Computed values

compound, system, functional, remark, result
reaction Ru(CH2CHCHCH2)(PhEt)* → Ru(CH2CHCHCH2)* + PhEt* on Ru(0001) precovered with 7.5 NH per nm², "1.59 nm² cell, PhEt: ethylbenzene", harmonic transition-state theory on r2SCAN+rVV10//rev-vdW-DF2, "the same calculation in rev-vdW-DF2 missed its lab check on clean surfaces' barriers; the saddle is mainly another motion than the bond's breaking; may be too fast, as any rise to the separated fragments isn't counted", "log10(k_1/s⁻¹), forward step, T = 200 °C 9.6; log10(k_1/s⁻¹), forward step, T = 300 °C 10.3; log10(k_1/s⁻¹), forward step, T = 400 °C 10.8; log₁₀ of the reaction probability per gas-surface collision at 300 °C, without blocking by the layer 0.0"
the reaction C2H5* + O* → C2H4* + OH* on Mo(321), -, harmonic transition-state theory on r2SCAN+rVV10//rev-vdW-DF2, the same calculation in rev-vdW-DF2 missed its lab check on barriers, "log10 of the forward rate coefficient in s⁻¹ per surface site at 200 °C, for unit coverages of the reactants -2.0; log10 of the forward rate coefficient in s⁻¹ per surface site at 300 °C, for unit coverages of the reactants 0.6; log10 of the forward rate coefficient in s⁻¹ per surface site at 400 °C, for unit coverages of the reactants 2.4; log10(k_rev/s⁻¹) at 300 °C, per site at unit coverages 3.8"
SiH2Br2(ads) → SiH2Br(ads) + Br(ads) on the W(110) surface, -, harmonic transition-state theory on r2SCAN+rVV10//rev-vdW-DF2, the same calculation in rev-vdW-DF2 missed its lab check on barriers; it probably has a faster way to split; further bonds break past the saddle, "log10(k_1/s⁻¹), forward step, T = 200 °C 10.7; log10(k_1/s⁻¹), forward step, T = 300 °C 11.1; log10(k_1/s⁻¹), forward step, T = 400 °C 11.4; log10(k_rev/s⁻¹) at 300 °C, per site at unit coverages 1.6; log10 of the probability of reaction per surface impingement from the gas at 300 °C 0.0"
reaction SiH4* → SiH3* + H* on Ni/Si-terminated NiSi(111) precovered with 1.3 (Cp) per nm², surface cell area 1.54 nm², harmonic transition-state theory on optB88-vdW//rev-vdW-DF2, "the same calculation in rev-vdW-DF2 missed its lab check on clean surfaces' barriers; an adsorbed state may be short-lived; the barrier may be too low, as DFT didn't follow the whole path", "log10(k_1/s⁻¹), forward step, T = 200 °C 8.6; log10(k_1/s⁻¹), forward step, T = 300 °C 8.9; log10(k_1/s⁻¹), forward step, T = 400 °C 9.2"